Simulation summary

According to r2SCAN meta-GGA, the (0 1 0) surface of Be$_{2}$GeSiN$_{4}$ (Pc) has an ionization energy of 5.71 eV.
At the r2SCAN meta-GGA level, the (0 2 1) surface of Os$_{2}$GeSi$_{2}$ (Pbcn) shows an ionization energy of 4.70 eV.